Calculated properties

- BaY2Mg2C3 in P-1: r2SCAN meta-GGA total magnetic moment per atom 0.0 μB/atom
- (CH3Cl)2(Cl2) in #12: rev-vdW-DF2 total magnetic moment per atom 0.0 μB/atom